crystal & symmetry & method & D(E) averaged from about 0.4 eV below to about 0.4 eV above E$_F$ [states/eV per atom] \\
\hline
Co$_5$NiTe$_8$ & No. 216 & r²SCAN & 0.602 \\